First-principles data

[B1WC] Ba3Ca3BiSb2H3 (R32): energy of mixing ΔE_mix (reference states: BaCaBiH and BaCaSbH, both in space group P-6m2) = 0.452 meV atom⁻¹